Computed values

Sr6Ca2YO9 in R-3, (2-1-13) surface | r2SCAN+rVV10 | surface energy per unit area 0.84 J m⁻²
FePt2TaO8 in Immm, No. 71, (301) surface | r2SCAN+U | surface energy per unit area 1.46 J m⁻²
Hg3Mo8Se16 in R3m, No. 160, (11-20) surface | r2SCAN+rVV10 (remark: perhaps lowered by a distortion) | surface energy per unit area 1.41 J m⁻²
CuFe2InSe4 in I-42m, No. 121, (102) surface | DFT-r2SCAN | surface energy per unit area 0.42 J m⁻²